DFT results

compound  symmetry  case  theory  remark  result
LiTh2N3  Immm, orthorhombic  (013) slab  r²SCAN  -  surface energy 0.96 J/m²
Nd3GdAl4O12  Pm, monoclinic  -  r²SCAN  -  density 7.01 g/cm³; energy above competing phases 4 meV/atom
Be5Ge2Si3N10  Pna21, orthorhombic  (210) slab  r²SCAN  may be polar  surface energy 2.39 J/m²
Zr19Te21  P31m, trigonal  -  r²SCAN  -  shear modulus 51 GPa; Young's modulus 127 GPa
K2HfTe3  C2/m  (010) surface  r²SCAN+rVV10  -  surface energy 0.43 J/m²
YPtAlO5  Pbam, orthorhombic  (100) slab  r²SCAN  -  surface energy 1.36 J/m²
GaSi3C3N  R3m, rhombohedral  -  r²SCAN  -  magnetic moment 0.00 μB per atom
SrRu2Sb2  I4/mmm, tetragonal  (001) slab  r²SCAN  -  surface energy 0.65 J/m²